{"compound": "YAu2InGa", "space_group": "P4/nmm, #129", "method": "r2SCAN", "Y 4d PDOS at EF (states/eV/Y atom)": 0.90, "Au 5d PDOS at EF (states/eV/Au atom)": 0.11, "In 5s PDOS at EF (states/eV/In atom)": 0.039, "In 5p PDOS at EF (states/eV/In atom)": 0.35, "Ga 4s PDOS at EF (states/eV/Ga atom)": 0.043, "Ga 4p PDOS at EF (states/eV/Ga atom)": 0.49}